Computed values

crystal	system	functional	remark	depth of the lowest point of the He trajectory below the topmost target atom (negative above it) [Å]	closest-approach distance r_min of the projectile to any tungsten atom [Å]	maximum W recoil energy in the slab [eV]
clean W(100)	one impact of a neutral 25 eV He atom, incident along the normal, on a line that passes 1.41 Å from W at the top and 1.74 Å from W at the top, slab at 0 K	r²SCAN molecular dynamics	one trajectory, not a mean	0.92	1.07	1.55